Simulation summary

P42/nmc-phase ZrO2 whose cation sites are 3.12% Sr and whose O sites are 1.56% vacant, the vacancies compensating the dopant, clamped to the polar phase's (001) plane at +1% biaxial strain, in its own lowest orientation, one quasi-random Zr31SrO63 cell by r2SCAN+rVV10 (remark: not checked against measurements; the tetragonal cell is distorted, and is tetragonal only on average) -> smallest pseudocubic lattice constant 5.083 angstrom, length of the middle pseudocubic axis 5.117 angstrom, max(apc, bpc, cpc) 5.334 angstrom
gas-phase dissociative electron attachment e⁻ + ZnEt(SMe) → Zn(SMe)⁻ + C2H5 by ωB97M-V//ωB97X-D3(BJ) (remark: not checked against measurements) -> thermodynamic threshold (T = 0 K) 1.16 eV